Simulation summary

KInS$_{2}$ (R$\bar{3}$m) | r²SCAN | band centre from the valence band top (filled shells, S 3p) -1.47 eV
BaIn$_{2}$P$_{2}$ (P2$_{1}$/c) | r2SCAN+rVV10 | band centre from the valence band top (filled shells, P 3p) -2.24 eV
K$_{3}$Ca$_{2}$PaSe$_{6}$ (C2/m) | r2SCAN+rVV10 | band centre from the valence band top (filled shells, Se 4p) -1.01 eV
Cs$_{3}$NpCl$_{8}$ (Cc) | r2SCAN+U | band centre from the valence band top (filled shells, Cl 3p) -1.49 eV
RbHgPuSe$_{3}$ (Cmcm) | r2SCAN+rVV10 | band centre from the valence band top (filled shells, Pu 5f) -0.77 eV | electrons per atom (filled shells, Se 4p) 4.7 | band centre from the valence band top (filled shells, Se 4p) -2.63 eV
BaSn2Cl6 (C2/m) | r2SCAN+rVV10 | band centre from the valence band top (filled shells, Cl 3p) -2.25 eV
Rb2UCl6 (P21/c) | r2SCAN+U | band centre from the valence band top (filled shells, Cl 3p) -2.42 eV
Ba$_{3}$CuU$_{2}$S$_{9}$ (Cm) | r2SCAN+rVV10 | band centre from the valence band top (filled shells, U 5f) -1.00 eV | electrons per atom (filled shells, S 3p) 4.7 | band centre from the valence band top (filled shells, S 3p) -2.28 eV